PET-OMAD-S (machine-learned potential) run on Pd5Ag3 (Cmmm), +0.8% uniaxial strain along [010] finished: wavenumber of the lowest-lying optical phonon at the Brillouin zone centre (negative if imaginary) = 92.20 1/cm
MACE-MPA-0 (machine-learned potential) run on monoclinic Al3InPAsSb2 (Cm) finished: E_f = -0.24 eV per atom
SOGGA run on tetragonal BSi2As (I-42d), (100) in-plane biaxial strain of +0.5% (remark: without LO-TO splitting) finished: highest optical phonon frequency at Γ = 748 1/cm
AM05 run on Y2LiSi2 (P4/mbm) finished: D(E) averaged from about 0.2 eV below to about 0.2 eV above E_F = 0.562 states/eV per atom
rev-vdW-DF2 run on WMoS3Se (P3m1), +1.2% uniaxial strain along [0001] finished: E_strained − E_unstrained = 0.211 meV per atom, uniaxial stress (tension positive) = 0.539 GPa
r2SCAN+SOC run on rhombohedral Zr3N2 (R-3m), under uniaxial strain of +2.4% in the [1-100] direction, other dimensions fixed finished: computed band gap = 0.00 eV
PBEsol+DMFT run on ScMn2Si2 (I4/mmm) finished: max. long-lived d moment (PM state) = 1.719 μB, maximum short-time (τ = 0) d-shell moment = 2.466 μB
r2SCAN meta-GGA run on trigonal SrZnCdF6 (P312), (0001) in-plane biaxial strain of +1% finished: perpendicular strain ε_⊥ along the (0001) normal = -1.633 %